First-principles data

Task: estimate the harmonic transition-state theory on RPBE//rev-vdW-DF2 result for the surface reaction SiH$_4$(a) → SiH$_3$(a) + H(a) on the Si termination of TaSi$_2$(10-12) in the presence of 11.8 preadsorbed Si atoms per nm² (1.53 nm² cell).
Answer: common logarithm of the rate constant of the back reaction in s⁻¹ per site, at 300 °C and unit coverages -2.2 and common logarithm of the reaction probability per molecule striking the surface from the gas at 300 °C -8.1

Q: What does rev-vdW-DF2 give for a bilayer of α-In2Se3-type Ga2Te3 (fourfold side down) in AbBcA AbBcA stacking (sites lettered from the bottom, anions in capitals) (remark: not checked against measurements; rough, as the gap is nearly or fully closed; a layer's own planes slip at some shifts, so it may keep its form only by symmetry)?
A: The ΔV (top vacuum − bottom vacuum) is -839.0 mV.

Q: What does hybrid DFT (HSE06) give for Hf on Al's site next to Ti on Al's site in wurtzite AlN (space group P63mc) (charge -1, spin 3/2, about C1 symmetry, nucleus: Al with 4 N at 1.85 to 1.92 Å, 2.93 Å from the atom with the most spin) (remark: the ground state is unsure; the isotropic part lacks core polarization)?
A: The ²⁷Al isotropic hyperfine coupling constant is 0.82 MHz and the axial part b of the aluminum-27 hyperfine interaction (A∥ = A$_{iso}$ + 2b) is 2.31 MHz.

Task: estimate the DFT (r2SCAN) result for interstitial Ta in HfSiO4 (space group I41/amd) (remark: this charge state isn't settled).
Answer: nearest-neighbor Ta-O distance (charge state -1) 2.09 Å, nearest-neighbor Ta-O distance (charge state -2) 2.22 Å, nearest-neighbor Ta-O distance (charge state -4) 1.98 Å and nearest-neighbor Ta-O distance (charge state -5) 2.03 Å

Q: What does optB88-vdW on rev-vdW-DF2 geometries give for an ordered monolayer of the phosphonic acid C12H27O3P (R-PO(OH)2 → RPO3H* + ½ H2, R = dodecyl) on bare Rh(111) (remark: not checked against measurements; a small difference, which magnifies errors)?
A: The ΔE$_{rxn}$ per additional molecule for a coverage change from 4.02 to 4.60 nm⁻² (exothermic if negative) is -3.2 eV.

Task: estimate the DFT (r2SCAN) result for an O atom (bonded to 2 In and 1 Ga; to 2 In and 2 Ga without the defect; 2.15 Å from the defect) at an O vacancy (charge +2; the missing O was bonded to 1 In and 2 Ga; nearest metals In at 2.2 Å, Ga at 2.4 Å, Ga at 3.2 Å, In at 3.7 Å and Ga at 3.8 Å) in amorphous In-Ga-Zn oxide (In:Ga:Zn = 3:2:1) (remark: such values missed their lab check; a learned potential made the glass).
Answer: C_Q(¹⁷O) 3.56 MHz and quadrupolar asymmetry 0.18

Q: What does rev-vdW-DF2 give for SiH$_3$N(CH$_3$)$_2$(ads) → SiH$_2$N(CH$_3$)$_2$(ads) + H(ads) on MoSi$_2$(112) (tetragonal, Si termination, Cl precoverage 8.1 nm⁻²) (1.24 nm² cell) (remark: this method missed its lab check on clean surfaces' barriers; the layer has a lower arrangement that the search missed; the saddle has no imaginary mode on a rigid slab; the surface itself rearranges; may include a further rebuilding of the surface; it binds differently on the clean surface)?
A: The coverage-induced shift of the transition-state energy from its clean-surface value, both relative to the gas phase is 1.85 eV.

Task: estimate the HISS result for an O vacancy near the interface of nitrided SiO2 on 4H-SiC(11-20) (3.4 Å into the amorphous SiO2 from interface 1, at a site bonded to 2 Si, Fermi level at the VBM of 4H-SiC, against O2 molecules) (remark: one site in one model; not checked against measurements).
Answer: formation energy of the defect with charge q = +2 6.16 eV, formation energy of the defect with charge q = +1 6.69 eV and formation energy of the defect with charge q = 0 6.06 eV

Q: What does LAK on r2SCAN geometries give for a Zn atom (bonded to 4 O; to 5 O without the defect; 2.34 Å from the defect) at an O vacancy holding one H (charge +1; as H on metal; the missing O was bonded to 1 Ga and 3 Zn; nearest metals Zn at 1.8 Å, Zn at 2.0 Å, Zn at 2.3 Å, Ga at 2.9 Å and Zn at 3.4 Å) in amorphous In-Ga-Zn oxide (In:Ga:Zn = 2:1:3) (remark: such values missed their lab check; a learned potential made the glass)?
A: The ⁶⁷Zn NMR quadrupolar coupling parameter C_Q is -10.9 MHz.

Task: estimate the RPBE ΔSCF on r2SCAN+rVV10 geometries result for a C atom (bonded to 3 H and Zn; one of 2 alike) of intact adsorbed ZnMe2 on Ru(0001)-(2×2) with 0.25 ML of O in hcp sites (coverage 0.99 per nm²) (remark: its lab check passed, but had no case like this; at best metastable, as a reacted form is lower).
Answer: C 1s core-level binding energy relative to E$_F$ (calibrated against one experimental peak) 282.85 eV

Task: estimate the r2SCAN molecular dynamics result for the recoil ejection of AlBr from the surface of aluminum (110) (clean starting surface, added bromine coverage 4.4 nm⁻²) (kick along the outward normal to the group AlBr as a whole with ligands that it shared with its neighbours, which has 7 Al-Al and 1 Br-Al bonds to the surface and whose Al lies 2.40 Å below the highest atom, 0.90 nm² cell at 0 K, one trajectory after a recoil of 2.917 eV).
Answer: ΔE$_{pot}$(t = 23.44 fs) 0.44 eV, ΔE$_{pot}$(t = 50.71 fs) 0.99 eV, ΔE$_{pot}$(t = 77.98 fs) 1.31 eV, ΔE$_{pot}$(t = 116.94 fs) 1.67 eV, ΔE$_{pot}$(t = 159.8 fs) 1.99 eV and ΔE$_{pot}$(t = 210.44 fs) 2.05 eV

Task: estimate the DD-PBE0 on HSE06 geometries result for the Nb-Sc pair (Nb$_\text{Zr}$–Sc$_\text{Zr}$) in monoclinic zirconia (charge +1, spin 1/2, about C1 symmetry, nucleus: O with 2 Zr at 2.05 Å and 1 Sc at 2.14 Å, 2.7 Å from the atom with the most spin) (remark: a lower, rearranged state exists).
Answer: isotropic part of the ¹⁷O hyperfine tensor -6.92 MHz, A$_{dip}$(¹⁷O) (A∥ = A$_{iso}$ + 2A_dip) -8.73 MHz, electric quadrupole interaction constant eQV_zz/h of O-17 0.95 MHz and Voronoi atomic spin population ρ 0.050 electrons

Q: What does binary-encounter-Bethe (BEB) theory on Hartree-Fock orbitals with an ωB97M-V threshold give for gaseous In(acac)3 (name: tris(acetylacetonato)indium) (remark: this method missed its lab check)?
A: The maximum total electron ionization cross section σ$_{max}$ is 45.2 Å².

Task: estimate the HSE06 on r2SCAN geometries result for a Ga atom (bonded to 4 O; 3.93 Å from the defect) at an O vacancy holding one H (charge +1; as H on metal; the missing O was bonded to 3 Ga; nearest metals Ga at 2.0 Å, Ga at 2.1 Å, Ga at 2.2 Å, In at 3.5 Å and In at 3.7 Å) in a-In-Ga-O (cation ratio In:Ga = 1:5) (remark: such values missed their lab check; a learned potential made the glass).
Answer: C_Q(⁷¹Ga) 15.4 MHz

Q: What does DFT (r2SCAN) give for Zr migration by the vacancy mechanism in VN (space group P-6m2) (on V's site, paired with a vacancy of V, rich limits set by the pure elements or spontaneous vacancies, ignoring other compounds) (remark: this method missed its lab check; a structure wasn't relaxed in its final electronic state; diffusion in real samples may be far faster)?
A: The activation energy for diffusion including vacancy formation in the vanadium-rich limit is 6.36 eV and the activation energy for diffusion including vacancy formation in the nitrogen-rich limit is 3.65 eV.

Task: estimate the harmonic transition-state theory on optB88-vdW//rev-vdW-DF2 result for CH$_2$C(O)CHC* → CH$_2$CCHC* + O* on the Al-terminated Ni$_2$Al$_3$(10-11) surface (remark: the same calculation in rev-vdW-DF2 missed its lab check on barriers).
Answer: log10 k$_{fwd}$ (s⁻¹) at 200 °C 0.6, log10 k$_{fwd}$ (s⁻¹) at 300 °C 2.9, log10 k$_{fwd}$ (s⁻¹) at 400 °C 4.6 and common logarithm of the rate constant of the back reaction in s⁻¹ per site, at 300 °C and unit coverages -4.0

Task: estimate the binary-encounter-Bethe (BEB) theory on Hartree-Fock orbitals with an ωB97M-V threshold result for gaseous TeHI (name: hydridoiodotellurium) (remark: this method missed its lab check).
Answer: maximum total electron ionization cross section σ$_{max}$ 11.1 Å²

Q: What does r2SCAN+rVV10 give for the band of the antisymmetric N-C stretch of CH2 bonded to C and N (mixed with the skeletal bend at CH2 bonded to two C; one mode per cell) at the reacting site after the step O-H* + SiMe3(NC4H8) → O-SiMe2(NC4H8)* + CH4 on α-cristobalite SiO$_2$(101) surface with 4.9 single silanol groups per nm² (1.6 nm² cell) (remark: not checked against measurements; the product may have lower forms)?
A: The IR intensity per cell with the field normal to the surface is 20 km/mol.

Task: estimate the r2SCAN with HSE06 band edges result for As on Mg's site in MgZn3Se4 (space group P-43m) (an ordered alloy, in the growth that favours it most, with chemical potentials relative to the elements of -0.01 eV for As and -2.72 eV for Mg) (remark: the defect may not keep this charge in a larger cell; an unsure finite-size correction; not checked against measurements).
Answer: formation energy at the VBM for charge state +3 -0.20 eV

Task: estimate the DD-r2SCAN result for O on P's site next to Zn on Ga's site in zinc-blende GaP (space group F-43m) (in its lowest form at each charge) (remark: the pair may not be bound; not checked against measurements).
Answer: ε(0/2-) − E$_v$ 1.96 eV, dε(0/-2)/dP, referenced to the VBM -5 meV/GPa and pressure coefficient of the energy separation from the (0/-2) level up to the CBM -13 meV/GPa

Task: estimate the r2SCAN+rVV10 result for Sc,Mo co-doped antipolar orthorhombic Pbca HfO$_2$ with 12.5% Sc and 6.25% Mo on the cation sites (stress-free, one quasi-random Hf26Sc4Mo2O64 cell) (remark: not checked against measurements).
Answer: shortest lattice parameter of the pseudocubic cell 4.979 Å, median of the three pseudocubic lattice parameters 5.036 Å and longest edge of the pseudocubic cell 5.208 Å

Q: What does TASK on r2SCAN+rVV10 geometries give for oxygen-doped 2H-MoTe$_2$ (P63/mmc) at a doping level of 2.6×10²⁰ atoms/cm³ (1% Te-site substitution) (bulk layered crystal, periodic array of neutral dopants, at the undoped r2SCAN+rVV10 lattice, no spin-orbit coupling) (remark: not checked against measurements)?
A: The E_K − E$_c$ in the undoped host is 0.026 eV, the variation with doping of E$_c$,K − E$_{CBM}$ is -0.045 eV, the undoped-host depth of the valence-band extremum at K below the valence-band edge is 0.040 eV and the shift on doping of the K hole-valley depth below the valence band maximum is 0.048 eV.

Q: What does PBEsol on r2SCAN geometries give for Ta diffusion via vacancies in RhAl (rhodium aluminide) (space group Pm-3m) (on Al's site, paired with a vacancy of Al) (remark: the same calculation in r2SCAN missed its lab check; may not be converged with the cell's size)?
A: The activation energy of diffusion at a fixed vacancy concentration is 3.15 eV.

Q: What does r2SCAN+rVV10 give for the reaction SiH2Cl2(g) + H* → SiH2Cl* + HCl(g) (exchange with a surface group; the two bonds swap partners) at a surface Si atom on H-terminated 2×1 surface of 3C-SiC(001) (1.52 nm² cell)?
A: The ΔZPE‡ (transition state minus adsorbed state) is -0.09 eV, the zero-point vibrational contribution to the energy of the activated complex, relative to the separated reactants is -0.07 eV, the zero-point energy correction to the adsorption energy before reaction is 0.02 eV and the ΔZPE of reaction (separated reactants → separated products) is -0.06 eV.